1. CsTlTi2O5 (001) (space group P21/c): r2SCAN meta-GGA ionization potential 5.11 eV
2. W2Cr3Ga (01-11) (space group P-3m1): r2SCAN meta-GGA surface energy 3.05 J/m²